First-principles data

PET-OMat-S (machine-learned potential) gives WNb$_{4}$CN$_{4}$ (space group No. 160) a C44 of 146.8 GPa, a VRH Poisson's ratio of 0.351, a polycrystalline longitudinal elastic wave velocity v$_{l}$ of 6.708 km s⁻¹, a polycrystalline transverse sound velocity of 3.211 km s⁻¹ and a Debye temperature from elastic constants of 482.7 K.

PET-OMAD-S (machine-learned potential) gives Cd2ZnS2Se (space group P3m1) a C44 of 15.93 GPa, a VRH Poisson's ratio of 0.355, a polycrystalline longitudinal elastic wave velocity v$_{l}$ of 4.122 km s⁻¹, a polycrystalline transverse sound velocity of 1.953 km s⁻¹ and a Debye temperature from elastic constants of 227.2 K.